Calculations on Au on Mg's site in MgO (Fm-3m) (net spin 1 μB at charge +2 and 2 μB at charge +1) with DD-r²SCAN (remark: the spin is unsure; a lower electronic state was found; such values missed their lab check) yield an E$_{em}$ for electron capture at q = +2 (vertical, if radiative) of 4.72 eV, a vertical photoionization energy for electron emission from charge state +1 of 8.01 eV, a vertical PL energy, valence band hole captured by the defect at q = +1 of 0.61 eV and an E$_{opt}$ (vertical), hole photoionization to the valence band from charge +2 of 3.90 eV.
Calculations on a Zr interstitial in baddeleyite (zirconia) (net spin 0 μB at charge +4 and 1 μB at charge +3) with r2SCAN (remark: the host also self-traps holes; such energies were too low in their lab check) yield a vertical PL energy, valence band hole captured by the defect at q = +3 of 1.41 eV and an E$_{opt}$ (vertical), hole photoionization to the valence band from charge +4 of 2.97 eV.
Calculations on a H interstitial defect adjacent to an As-on-Ga antisite in cubic gallium arsenide (net spin 0 μB at charge +1 and 1 μB at charge 0, in a metastable form at charge +1) with HISS (remark: one charge is never the lowest (negative U); such values missed their lab check) yield an E$_{em}$ for electron capture at q = +1 (vertical, if radiative) of 0.76 eV, a vertical photoionization energy for electron emission from charge state 0 of 1.06 eV, a vertical PL energy, valence band hole captured by the defect at q = 0 of 0.66 eV and an E$_{opt}$ (vertical), hole photoionization to the valence band from charge +1 of 0.96 eV.
Calculations on Co on Al's site in alpha-Al2O3 (R-3c) (net spin 0 μB at charge 0 and 1 μB at charge -1, in a metastable form at charge -1) with HSE06 (remark: a lower electronic state was found; such energies were too low in their lab check) yield an E$_{em}$ for electron capture at q = 0 (vertical, if radiative) of 2.71 eV, a vertical photoionization energy for electron emission from charge state -1 of 5.64 eV, a vertical PL energy, valence band hole captured by the defect at q = -1 of 2.48 eV and an E$_{opt}$ (vertical), hole photoionization to the valence band from charge 0 of 5.41 eV.
Calculations on an In-on-P antisite in zinc-blende indium phosphide (net spin 2 μB at charge 0 and 1 μB at charge -1) with HSE06 (remark: such energies were too low in their lab check) yield an E$_{em}$ for electron capture at q = 0 (vertical, if radiative) of 0.09 eV, a vertical photoionization energy for electron emission from charge state -1 of 0.59 eV, a vertical PL energy, valence band hole captured by the defect at q = -1 of 0.75 eV and an E$_{opt}$ (vertical), hole photoionization to the valence band from charge 0 of 1.26 eV.
With r2SCAN, we obtain for a substitutional Sb impurity adjacent to a substitutional Pt impurity in diamond cubic silicon (net spin 0 μB at charge +1 and 1 μB at charge 0) (remark: such energies were too low in their lab check) an E$_{em}$ for electron capture at q = +1 (vertical, if radiative) of 0.30 eV, a vertical photoionization energy for electron emission from charge state 0 of 0.51 eV, a vertical PL energy, valence band hole captured by the defect at q = 0 of 0.27 eV and an E$_{opt}$ (vertical), hole photoionization to the valence band from charge +1 of 0.47 eV.
With HISS, we obtain for Co incorporated on the Si sublattice in sinoite (disilicon dinitride oxide) (net spin 6 μB at charge +1 and 5 μB at charge 0) (remark: such values missed their lab check) an E$_{em}$ for electron capture at q = +1 (vertical, if radiative) of 5.73 eV and an E$_{opt}$ (vertical), hole photoionization to the valence band from charge +1 of 1.70 eV.
With HSE06, we obtain for Hg on In's site in bixbyite In2O3 (Ia-3) (on the In site with 6 O neighbours at a mean 2.19 Å, net spin 1 μB at charge 0 and 0 μB at charge -1) (remark: the host also self-traps holes; such energies were too low in their lab check) a vertical PL energy, valence band hole captured by the defect at q = -1 of 0.78 eV and an E$_{opt}$ (vertical), hole photoionization to the valence band from charge 0 of 2.44 eV.
Calculations on C incorporated on the Si sublattice adjacent to Al incorporated on the Si sublattice in α-quartz silica (net spin 1 μB at charge 0 and 0 μB at charge -1) with HSE06 (remark: such energies were too low in their lab check) yield an E$_{em}$ for electron capture at q = 0 (vertical, if radiative) of 3.23 eV, a vertical photoionization energy for electron emission from charge state -1 of 7.20 eV, a vertical PL energy, valence band hole captured by the defect at q = -1 of 0.62 eV and an E$_{opt}$ (vertical), hole photoionization to the valence band from charge 0 of 4.59 eV.
Calculations on Pb incorporated on the Zn sublattice in wurtzite zinc oxide (#186) (net spin 0 μB at charge +2 and 1 μB at charge +1) with DD-r²SCAN (remark: such values missed their lab check) yield an E$_{em}$ for electron capture at q = +2 (vertical, if radiative) of 0.98 eV, a vertical photoionization energy for electron emission from charge state +1 of 2.85 eV, a vertical PL energy, valence band hole captured by the defect at q = +1 of 0.50 eV and an E$_{opt}$ (vertical), hole photoionization to the valence band from charge +2 of 2.37 eV.
With r2SCAN, we obtain for Au incorporated on the Hf sublattice in HZO (#7) (net spin 1 μB at charge -2 and 0 μB at charge -3) (remark: it has rearranged away from the named sites; such energies were too low in their lab check) an E$_{em}$ for electron capture at q = -2 (vertical, if radiative) of 0.55 eV and a vertical photoionization energy for electron emission from charge state -3 of 3.42 eV.
Calculations on Zn incorporated on the Si sublattice in zinc-blende SiGe (#216) (an ordered alloy, net spin 1 μB at charge -1 and 0 μB at charge -2) with HISS (remark: such values missed their lab check) yield an E$_{em}$ for electron capture at q = -1 (vertical, if radiative) of 0.62 eV and an E$_{opt}$ (vertical), hole photoionization to the valence band from charge -1 of 0.73 eV.